DFT results

At the r2SCAN molecular dynamics level, one impact of a neutral 50 eV Ar atom on silanol-bearing (4.9 single SiOH per nm²) α-cristobalite SiO2(101) given 4.9 HCl per nm² (incident along the normal, aimed at a point 0.1 Å from the highest Si atom, on a line that passes 1.42 Å from Cl 2.3 Å above the top and 0.07 Å from H 0.8 Å above the top, slab at 0 K, depths below the host's highest atom, negative above it) (remark: one trajectory, not a mean) shows a distance from the projectile to the nearest atom at 27.3 fs of 1.51 angstrom, a distance from the projectile to the nearest atom at 33.3 fs of 1.60 angstrom, a distance from the projectile to the nearest atom at 79.1 fs of 2.29 angstrom, a distance from the projectile to the nearest atom at 199.3 fs of 3.15 angstrom, a distance from the projectile to the nearest atom at 354.4 fs of 3.06 angstrom and a distance from the projectile to the nearest atom at 501.3 fs of 3.51 angstrom.

According to r2SCAN+rVV10, rutile-type TiO2 with 1 In and 1 P substituted on the Ti sublattice per 16-formula-unit cell (lowest arrangement found, stress-free, space group Cm) (remark: not checked against measurements) has a VBM O fraction of 0.97 and a Ti weight at the conduction band minimum (CBM) of 0.95.

According to r2SCAN+rVV10, a top Al atom (originally bonded to 3 F and 3 O) carrying 3 CF3COO (the surface has 3 F fewer) on fluorinated α-phase Al2O3(0001) with 10.2 F per square nanometre (in a rebuilt form of the surface, 1.37 nm² cell) (remark: a state may be metastable; the surface has many rebuilt forms, and lower ones may exist) has a Bader charge of the Al atom of 2.62 e, a Q_Bader(ligands, total) of -2.61 e, an outward movement of the Al atom of 0.43 angstrom, a shortest bond length between the Al atom and the surface of 1.82 angstrom and a number of unbroken bonds between the Al atom and the surface of 3.

At the DD-r2SCAN level, the Li–Ti complex (Li_{Ga}–Ti_{Ga}) in β-Ga2O3 (C2/m) (in its lowest form at each charge) (remark: not checked against measurements) shows a (0/+1) charge transition level above the VBM of 1.76 eV, a shift per unit pressure of the (+1/0) defect level measured from the valence band edge, ET − EV of -12 meV/GPa and a pressure coefficient of the energy separation from the (+1/0) level up to the CBM of 56 meV/GPa.

At the r2SCAN on r2SCAN+rVV10 geometries level, one CO molecule in GeS2 glass (remark: not checked against measurements; a learned potential made the glass; in some cells the barrier is only a lower bound for its path, or one of the path's saddles is unconfirmed, so the barrier may be too low) shows a median permeation barrier over 5 cells (highest point on the lowest-barrier path through the glass, relative to the free gas) of 0.70 eV and an activation energy for diffusion, from the most stable site to the top of the easiest path through the glass (median of 5 cells) of 0.74 eV.

According to DFT (r2SCAN), a Ga atom (bonded to 4 O; 3.90 Å from the defect) at interstitial H (charge -1; as H on metal; nearest metals In at 1.8 Å, Ga at 1.9 Å, Ga at 2.3 Å, In at 2.6 Å and Ga at 3.7 Å) in amorphous oxide with a metal composition of In:Ga:Zn = 3:2:1 (remark: such values missed their lab check; a learned potential made the glass; usually not the lowest form at this charge; includes a lasting rearrangement of the glass) has a gallium-71 quadrupolar coupling C_Q of 15.7 MHz and a quadrupolar asymmetry of 0.42.

According to DFT (PBEsol), the band of the wag of NH2 bonded to Al (mixed with the rock of NH2 bonded to Al; the higher in wavenumber of 2 such; one mode per cell) at the reacting site after the step N-H* + HfCl4 → N-HfCl3* + HCl on NH2/H-terminated AlN(10-10) (one NH2 on each surface Al, one H on each surface N) (0.9 nm² cell) (remark: not checked against measurements; the product may have lower forms; rough, from few k-points) has an IR intensity per cell summed over both in-plane directions of 67 km/mol.

At the HISS level, the C–N complex (C_{Ge}–N_{Ge}) in diamond-cubic Ge (Fd-3m) (net spin 1 μB at charge -2 and 0 μB at charge -3) (remark: it has rearranged away from the named sites; one charge is never the lowest (negative U); such values missed their lab check) shows a relaxation energy in charge state -2, from the equilibrium geometry of charge state -3 of 0.13 eV, a Huang–Rhys factor in charge state -2, starting from the geometry of charge state -3 of 11, a ħΩ (charge -2, -2/-3 configuration coordinate) of 12 meV, a relaxation energy in charge state -3, from the equilibrium geometry of charge state -2 of 0.14 eV, a Huang–Rhys factor in charge state -3, starting from the geometry of charge state -2 of 11 and a ħΩ (charge -3, -2/-3 configuration coordinate) of 12 meV.

At the DFT (r2SCAN) level, a Ga dangling bond (backed by two As and one O) with added OH near the interface of Al2O3 on cation-terminated In0.5Ga0.5As(001) (0.3 Å into the In0.5Ga0.5As from interface 2, the lower cation-terminated (001) face of In0.5Ga0.5As against Al2O3) (remark: one site in one model; the site was built around H, so may be tight; a lower structure may be missing; the passivant also bonds to other atoms; not checked against measurements) shows a passivation energy with atoms taken from or released to O2 and H2 molecules, EF at mid-gap of In0.5Ga0.5As (negative exothermic) of -3.25 eV and a passivation energy E_pass (H2O in, 1/2 H2 out, negative = exothermic) at midgap Fermi level of In0.5Ga0.5As of -0.77 eV.

According to RPBE ΔSCF on r2SCAN+rVV10 geometries, a surface Ni atom (bonded to 4 Si, and to Cl of the adsorbate; 0.2 Å above the adsorbate-free surface's top heavy atom) beside intact adsorbed AlMeCl2 on bare NiSi(010), in the setting Pnma, whose b is the shortest axis (coverage 0.89 per nm²) (remark: its lab check passed, but had no case like this; the thin slab distorts; the surface is metastable, as it has a lower form; at best metastable, as a reacted form is lower) has a ΔBE(Ni 2p3/2) vs. the substrate peak of -0.83 eV.

According to rev-vdW-DF2//r2SCAN+rVV10, the reaction PH2C(CH3)3(g) → PHC(CH3)3* + H* (dissociative adsorption; PHC(CH3)3 goes to the In atom and H to the As atom) at two bonded surface atoms (bare In and bare As) on InAs(110) surface without adsorbates (1.57 nm² cell) (remark: r2SCAN+rVV10 missed its lab check on barriers) has an activation barrier relative to the adsorbed state of 1.43 eV, a transition-state energy relative to the separated reactants of 0.52 eV and an energy barrier of the reverse step of 0.93 eV.

According to HSE06 on r2SCAN+rVV10 geometries, the AbbA CaB-stacked ZrSSe/GaSe heterobilayer with ZrSSe on top, ordered Se-Zr-S from the bottom (sites lettered from the bottom, anions in capitals, strained to a common lattice) (remark: not checked against measurements) has a calculated bandgap energy of 1.17 eV.